Crystal	Case	Theory	Remark	Result
gaseous GaH3(PH3)	name: trihydrido(phosphine)gallium	ωB97X-D3(BJ)	-	zero-point energy 1.291 eV; lowest harmonic wavenumber 127 cm-1; highest harmonic wavenumber 2523 cm-1
gaseous SiH2FI	name: fluoroiodosilane	ωB97X-D3(BJ)	-	zero-point energy 0.575 eV; lowest harmonic wavenumber 195 cm-1; highest harmonic wavenumber 2307 cm-1
gaseous Bi(NMe2)2	name: bis(dimethylamido)bismuth	ωB97X-D3(BJ)	-	zero-point energy 4.443 eV
gaseous La(SiH3)Cl2⁺	doublet, cation of: dichloro(silyl)lanthanum	ωB97X-D3(BJ)	-	zero-point energy 0.679 eV; highest harmonic wavenumber 2299 cm-1
gaseous HfO(OH)	name: hydroxooxohafnium	ωB97X-D3(BJ)	-	zero-point energy 0.419 eV
gaseous SiF(OH)2⁻	singlet, anion of: fluorodihydroxosilicon	ωB97X-D3(BJ)	-	zero-point energy 0.798 eV; lowest harmonic wavenumber 117 cm-1; highest harmonic wavenumber 3861 cm-1
gaseous TiCl(OH)2⁻	triplet, anion of: chlorodihydroxotitanium	ωB97X-D3(BJ)	a ground state's spin is unsure	zero-point energy 0.673 eV; lowest harmonic wavenumber 95 cm-1; highest harmonic wavenumber 4001 cm-1
gaseous AlCl(OEt)	name: chloro(ethoxo)aluminium	ωB97X-D3(BJ)	-	zero-point energy 1.971 eV
gaseous RhBr⁺	quartet, cation of: rhodium monobromide	ωB97X-D3(BJ)	-	zero-point energy 0.017 eV; harmonic wavenumber 281 cm-1
gaseous ZnH(SMe)⁺	doublet, cation of: hydrido(methanethiolato)zinc	ωB97X-D3(BJ)	-	zero-point energy 1.205 eV; lowest harmonic wavenumber 50 cm-1; highest harmonic wavenumber 3199 cm-1
gaseous WCp(CO)2(NO)⁺	doublet, cation of: dicarbonyl(cyclopentadienyl)(nitrosyl)tungsten	ωB97X-D3(BJ)	-	zero-point energy 3.004 eV
gaseous MoOCl2	name: dichlorooxomolybdenum	ωB97X-D3(BJ)	-	zero-point energy 0.147 eV
gaseous Se(OEt)⁻	singlet, anion of: ethoxoselenium	ωB97X-D3(BJ)	-	zero-point energy 1.890 eV
gaseous RuMeCl⁻	quartet, anion of: chloro(methyl)ruthenium	ωB97X-D3(BJ)	-	zero-point energy 0.930 eV; lowest harmonic wavenumber 25 cm-1; highest harmonic wavenumber 3072 cm-1
gaseous HfCl3(NMe2)	name: trichloro(dimethylamido)hafnium	ωB97X-D3(BJ)	-	zero-point energy 2.335 eV
gaseous Rh(acac)(CO)	name: (acetylacetonato)(carbonyl)rhodium	ωB97X-D3(BJ)	-	zero-point energy 3.335 eV
gaseous W(CF3)Cl5	name: pentachloro(trifluoromethyl)tungsten	ωB97X-D3(BJ)	-	zero-point energy 0.581 eV
gaseous MnCl(CO)3⁺	sextet, cation of: tricarbonylchloromanganese	ωB97X-D3(BJ)	-	zero-point energy 0.606 eV; lowest harmonic wavenumber 33 cm-1; highest harmonic wavenumber 2345 cm-1
gaseous SiCl(NCO)⁺	doublet, cation of: chloro(isocyanato)silicon	ωB97X-D3(BJ)	-	zero-point energy 0.433 eV; lowest harmonic wavenumber 83 cm-1; highest harmonic wavenumber 2407 cm-1
gaseous Co(CO)(NO)(PF3)⁻	doublet, anion of: carbonyl(nitrosyl)(trifluorophosphine)cobalt	ωB97X-D3(BJ)	-	zero-point energy 0.684 eV
gaseous InO	name: indium monoxide	ωB97X-D3(BJ)	-	zero-point energy 0.032 eV; harmonic wavenumber 517 cm-1
gaseous Hf(EtCp)	name: (ethylcyclopentadienyl)hafnium	ωB97X-D3(BJ)	-	zero-point energy 3.833 eV
gaseous AlMe2Ph	name: dimethyl(phenyl)aluminium	ωB97X-D3(BJ)	-	zero-point energy 4.424 eV
gaseous RhS2⁺	triplet, rearranged, cation of: rhodium disulfide	ωB97X-D3(BJ)	a ground state's spin is unsure	zero-point energy 0.085 eV